Task: estimate the vdW-DF-cx result for iridium telluride (IrTe4) (space group P2/m).
Answer: ρ_calc 8.49 g/cm³ and total DOS at the Fermi energy 0.336 per eV per atom

Q: What does r²SCAN+rVV10 give for NiS2 (space group Fd-3m)?
A: The ρ_calc is 4.01 g/cm³, the formation energy with respect to competing phases is 122 meV/atom, the cohesive energy of the solid is 4.02 eV per atom and the total DOS at the Fermi energy is 0.18 per eV per atom.
In the lab, NiS2 (Pa-3) shows a density of 4.45 g/cm³ (pycnometry).

Q: What does r2SCAN give for intermetallic PtBe2 (space group Fddd)?
A: The ρ_calc is 11.34 g/cm³, the cohesive energy of the solid is 5.07 eV per atom and the total DOS at the Fermi energy is 0.138 per eV per atom.

Q: What does PBEsol give for sodium lanthanum ruthenium oxide (NaLa3RuO6) (space group R-3c)?
A: The ρ_calc is 7.22 g/cm³ and the formation energy with respect to competing phases is 67 meV/atom.

Q: What does r²SCAN+rVV10 give for magnesium beryllium hydride (MgBeH4) (space group I4_1/amd)?
A: The ρ_calc is 1.27 g/cm³, the formation energy with respect to competing phases is 4 meV/atom and the cohesive energy of the solid is 2.69 eV per atom.

Q: What does r2SCAN give for intermetallic Rh3GaPb2 (space group P6/mmm)?
A: The ρ_calc is 11.07 g/cm³, the formation energy with respect to competing phases is 194 meV/atom, the cohesive energy of the solid is 4.29 eV per atom and the total DOS at the Fermi energy is 0.70 per eV per atom.

Q: What does r2SCAN give for magnesium nickel arsenide (MgNi4As2) (space group P4_2/mnm)?
A: The ρ_calc is 7.30 g/cm³, the formation energy with respect to competing phases is 11 meV/atom, the cohesive energy of the solid is 4.05 eV per atom and the total DOS at the Fermi energy is 0.50 per eV per atom.

Task: estimate the r2SCAN result for As2Be3Se2Si (space group P-4m2).
Answer: ρ_calc 4.17 g/cm³, formation energy with respect to competing phases 10 meV/atom and cohesive energy of the solid 3.96 eV per atom

Task: estimate the r2SCAN result for AlGeH4NO4 (space group I-4).
Answer: ρ_calc 2.60 g/cm³, formation energy with respect to competing phases 14 meV/atom and cohesive energy of the solid 4.51 eV per atom

Task: estimate the r2SCAN result for silver nickel gold oxide (AgNiAuO4) (space group P2/m).
Answer: ρ_calc 6.96 g/cm³, formation energy with respect to competing phases 69 meV/atom and cohesive energy of the solid 3.64 eV per atom

Q: What does r2SCAN give for potassium cobalt iridium telluride (KCoIr2Te8) (space group P-1)?
A: The ρ_calc is 7.12 g/cm³, the formation energy with respect to competing phases is 47 meV/atom and the cohesive energy of the solid is 3.52 eV per atom.

Q: What does r²SCAN+rVV10 give for Cu3SeTaTe3 (space group R3m)?
A: The ρ_calc is 6.95 g/cm³, the formation energy with respect to competing phases is 2 meV/atom and the cohesive energy of the solid is 4.20 eV per atom.